DFT results

| crystal | case | theory | Zn(center)–Cl(ligand) distance [Å] | Zn-O internuclear distance [Å] | angle Cl-Zn-Cl [degrees] | smallest Cl–Zn–O valence angle [degrees] | maximum Cl-Zn-O angle [degrees] |
|---|---|---|---|---|---|---|---|
| gaseous ZnCl2(thf)⁻ | doublet, anion of: dichloro(tetrahydrofuran)zinc | ωB97X-D3(BJ) | 2.312 | 2.498 | 112 | 93 | 94 |